Computed values

We ran r2SCAN+rVV10 on TiRbCsS3 (C2/m, no. 12) and found that its Ti–S nearest-neighbor distance is 2.20 Å, its Rb–S nearest-neighbor distance is 3.30 Å and its Cs–S nearest-neighbor distance is 3.52 Å.